First-principles data

Within r2SCAN, La1 Ru2 Sb2 (I4/mmm) is found to have a plasma frequency ω_p of 3.54 eV, a root mean square (RMS) electron velocity on the Fermi surface of 4.92 ×10⁵ m/s, a ρλ of 20.8 ×10⁻¹⁶ Ω m², a minimum plasma frequency of 2.71 eV, a highest plasma frequency ω_p in any direction of 4.79 eV and a product of bulk resistivity and mean free path (ρ_0λ) along the optimal axis of 12.2 ×10⁻¹⁶ Ω m².
Within r2SCAN, Hf1 Ir1 Ru1 Sc1 (F4̄3m) is found to have a per-atom electron population of the occupied Sc(3d) states of 1.8, a barycentre of the filled part of the Sc 3d band referenced to the Fermi energy of -3.05 eV, a per-atom electron population of the occupied Hf(5d) states of 2.9, a barycentre of the filled part of the Hf 5d band referenced to the Fermi energy of -3.34 eV, a per-atom electron population of the occupied Ru(4d) states of 7.5 and a barycentre of the filled part of the Ru 4d band referenced to the Fermi energy of -2.73 eV.
Within r2SCAN+rVV10, Ag2 Au1 Br6 Pd1 (P1) is found to have a hole effective mass m_h* at 3° to the [011̄] axis of 5.2 m₀, a m_h* (13° from a*) of 10 m₀ and a hole effective mass m_h* at 8° to the [111] axis of 24 m₀.
Within r2SCAN, Cu6 La1 Y2 (P6/mmm) is found to have a spectral reflectance R(λ) at 450 nm of 44 %, a spectral reflectance R(λ) at 550 nm of 66 %, a spectral reflectance R(λ) at 633 nm of 79 % and a spectral reflectance R(λ) at 650 nm of 79 %.
Within r2SCAN, Ca1 Cs1 N3 O6 (R3) is found to have an energy offset between the first and second valence bands of 0.07 eV.
ordered RhIn₀.₅Ga₀.₅ (P4/mmm) was studied in r2SCAN, where its Ga-site V_zz equals -1.36 ×10²¹ V/m², its asymmetry parameter of the electric field gradient at Ga equals 0.00, its unsigned quadrupole coupling constant (QCC) of Ga equals 5.63 MHz and its highest Ga NQR frequency equals 2.82 MHz.
Within r2SCAN+rVV10, FrNbS4 (C2/c) is found to have a m*_DOS (electrons) of 1.9 m₀, a conduction band effective density of states N_c at 300 K of 6.5e+19 cm^-3, an energy separation to the next conduction band of 0.95 eV, a hole eff. mass of 2.8 m₀, a hole DOS effective mass of 7.8 m₀ and an effective density of states in the valence band at 300 K of 5.4e+20 cm^-3.
Within r2SCAN, Ba2Ag5Zn5 (Amm2) is found to have a bulk modulus B of 56 GPa.
Within r2SCAN, CePdSn (P-62m) is found to have a density of states at the Fermi level with spin-orbit coupling of 0.39 per eV per atom.
Within r2SCAN+U+rVV10, Au1 Br6 Cs2 Mn1 (I4/mmm) is found to have a volume magnetization μ_0M of 0.15 T.
Within HSE06, aravaipaite (Pb₃AlF₉·H₂O) (P1̄) is found to have a calculated minimum vertical gap between the valence and conduction bands of 6.28 eV, a bandgap calculated with spin–orbit coupling (SOC) of 5.74 eV and a calculated SOC-corrected minimum direct gap of 5.75 eV.
ordered SrI₁.₅Cl₀.₅ (C2/m) was studied in r2SCAN+rVV10 shifted to the HSE06 gap, where its long-wavelength index of refraction equals 1.87, its high-frequency dielectric constant equals 3.48, its n(589 nm) equals 1.91, its birefringence Δn at long wavelengths equals 0.017, its optical birefringence at 589 nm equals 0.020 and its Abbe number (ν_d) equals 27.
Within r2SCAN, YTa6Sn6 (P6/mmm) is found to have a Ta–Ta nearest-neighbor distance of 2.87 angstrom, a d_NN(Ta–Sn) of 2.91 angstrom and a d_NN(Y–Sn) of 3.16 angstrom.
Within r2SCAN, lanthanum disilicate (C2/m) is found to have a mean Bader charge on lanthanum atoms of 2.25 e, a mean Bader charge on silicon atoms of 3.32 e and a mean Bader charge on oxygen atoms of -1.59 e.
Within r2SCAN+rVV10, Ga1 H1 Rb1 Sb1 (P3m1) is found to have an energy above the convex hull of 0.0 meV atom⁻¹, an atomisation energy per atom of 2.67 eV/atom, a density ρ of 4.49 g/cm^3 and a ΔH_f (incl. SOC) of -0.426 eV/atom.
Nb2 Rh3 Ta1 (P4/mmm) was studied in r2SCAN, where its mean Bader charge on tantalum atoms equals 1.10 e, its mean Bader charge on niobium atoms equals 1.03 e and its mean Bader charge on rhodium atoms equals -1.05 e.